Calculated properties

Formula & Symmetry & System & Functional & Remark & Result \\
\hline
interstitially incorporated Ir in amorphous Ga$_{2}$O$_{3}$ & - & charge -1, Fermi level at mid-gap, mean over cells' lowest sites & r²SCAN+rVV10 on r²SCAN geometries & not checked against measurements; a learned potential made the glass; charge or spin leaves the guest in some cells & solution energy (against bulk Ir) 4.00 eV; solution energy (against a free Ir atom) -3.58 eV \\
Mn substituting for Si at the coincidence interface of tetragonal MoSi2(110) with Si-terminated 3C-SiC(111) & - & substituting on the most open Si site, one solute atom per 0.71 nm², matched at 4:9 surface cells, rotated by 0.1°, SiC strained by -2% and -2.3% & r2SCAN meta-GGA & not checked against measurements; an idealized interface, with no sites tried inside the SiC & segregation energy from a substitutional site in bulk MoSi2 (negative if bound) -0.55 eV \\
Si$_{3}$N$_{4}$/GaN stack with interfaces on the polar GaN faces & - & Si atom (bonded to 1 H at 1.48 Å and 4 N at 1.79 to 2.08 Å; bonded to the added H; 1.3 Å into the amorphous Si3N4 from the interface at the N face (000-1) of GaN) at interstitial H (charge -1; 1.0 Å into the amorphous Si3N4 from the interface at the N face (000-1) of GaN) in a stack & r²SCAN ΔSCF on HSE06 geometries & atoms' shifts narrowly missed their lab check; one small model of the interface; the frozen core made Si's shifts 12% too large in test molecules & core-level Si 2p binding-energy shift (relative to the same atom without the defect) -1.23 eV \\
Si dangling bond (backed by three Si) with P in place of the Si near the interface of nitrided SiO2 on Si(001) & - & 1.4 Å into the Si from interface 1 & HISS & one site in one model; shallow levels aren't counted & stable charge across the gap of Si 0.00 e \\
otherwise H-covered Ge(110) & - & reaction SiCl3* + H* → SiCl2* + HCl(g) (elimination from an adsorbed fragment; the group's Cl leaves with the other site's H) at two bonded surface atoms (Ge-SiCl3 and Ge-H), 1.36 nm² cell & transition-state theory on rev-vdW-DF2//r²SCAN+rVV10 & not checked against measurements; a state with two lone dangling bonds may have a lower, spin-polarized form & log10 of the rate constant of crossing the barrier in s⁻¹ (300 °C) -4.5; log10 of the rate constant of crossing the barrier in s⁻¹ (400 °C) -1.9; log10 of the rate constant of crossing the barrier in s⁻¹ (500 °C) 0.1 \\
the reaction HfCp(NH)* → Hf(Cp)* + NH* on Hf/N-terminated HfN(100) & - & - & harmonic transition-state theory on rev-vdW-DF2 & this method missed its lab check on barriers & log10 of the forward rate constant in s⁻¹ (200 °C) -12.8; log10 of the forward rate constant in s⁻¹ (300 °C) -8.3; log10 of the forward rate constant in s⁻¹ (400 °C) -5.2; log10 of the backward rate constant in s⁻¹ (300 °C, per site at unit coverages) 9.6 \\
reaction Hdmap* → dmap* + H* on Al-terminated Ni2Al3(10-11) & - & Hdmap: 1-dimethylamino-2-propanol, dmap: 1-dimethylamino-2-propoxide & RPBE//rev-vdW-DF2 & not checked against measurements & reaction energy (each species adsorbed separately) -1.62 eV \\
non-crystalline In-Ga oxide of metal composition In:Ga = 3:1 & - & In atom (bonded to 4 O at 2.04 to 2.14 Å), defect-free, quenched sample 6 & r²SCAN with semicore states & such values missed their lab check, which had only other elements; a learned potential made the glass & quadrupole coupling C_Q of ¹¹⁵In 385 MHz \\
wurtzite ZnO(10-10) fluorinated to 11.9 F/nm² & - & O atom (bonded to H and C, and to Zn of the surface; donating an H bond to O) of intact adsorbed EtOH, coverage 0.75 per nm² & r²SCAN+rVV10 & the surface is metastable, as it has a lower form & bond length O-H 1.00 Å; bond length O-C 1.45 Å; bond length O-Zn (to the surface) 2.01 Å; hydrogen-bond length from H to its acceptor (donated to O) 1.63 Å; height above the adsorbate-free surface's top heavy atom 0.0 Å \\
a-InGaZnO (In:Ga:Zn = 1:4:1) & - & O atom (bonded to 1 In, 1 Ga and 1 Zn; 2.99 Å from the defect) at interstitial H (charge +1; as a hydroxyl; nearest metals Ga at 2.4 Å, Zn at 2.5 Å, Ga at 3.1 Å, Ga at 3.2 Å and Ga at 3.3 Å) & r2SCAN meta-GGA & not checked against measurements; a learned potential made the glass; includes a lasting rearrangement of the glass; without the cell's charged background, about 0.2 eV higher per unit of positive charge; with the core hole its sign may differ & initial-state O 1s binding-energy shift (relative to its element's mean in the defect-free film) -0.06 eV; initial-state O 1s binding-energy shift (relative to the same atom without the defect) -0.21 eV \\
bilayer of GaSe-type Ga2SSe (Se-Ga-Ga-S from the bottom) on GaS midway between AbbA BccB and AbbA CaaC stacking & - & sites lettered from the bottom, anions in capitals, strained to a common lattice & optB86b-vdW & not checked against measurements & electrostatic potential step (vacuum above minus below) -244.9 mV \\
IrO2 & P42/mnm & Sb migration by the interstitial mechanism & r2SCAN meta-GGA & a structure wasn't relaxed in its final electronic state & Bader charge of Sb (in the lowest state) 3.05 e; magnetic moment of Sb (in the lowest state) 0 μB; relaxation volume (in the lowest state) 15.1 Å³; shortest Sb-O distance (in the lowest state) 1.97 Å \\